Computed values

With r2SCAN, we obtain for the (110) surface of TiSiGe [F222] (6.3 Å film) a density of states within about 0.2 eV of the Fermi level of 0.457 states/eV per atom. Calculations on an In_{Zn} center in MgZnSiO4 [I2_12_12_1, #24] (1 out of 4) with PBE (remark: doubtful: the k-mesh, or the interpolation on it, may be too coarse) yield a net spin moment of the cell of 0.416 μB and a largest spin moment on one atom of 0.090 μB.